Calculated properties

DFT (r2SCAN) predicts that K2TaCl6 (potassium hexachlorotantalate(IV)) (space group Fm-3m) has an electronic DOS in a window of about ±0.2 eV centered on the Fermi energy of 0.991 states/eV per atom.
HSE06+D3 gives C4H9NS3 (space group P2_12_12_1) a computed band-gap energy of 2.64 eV.
DFT-PBEsol predicts that GdSc2ZnN (space group P4/mmm) (at 7.5 GPa) has a volume of 17.0 Å³ per atom.
DFT-PBEsol predicts that Lu4Te3S4 (space group C2/m) has a volume of 25.1 Å³ per atom.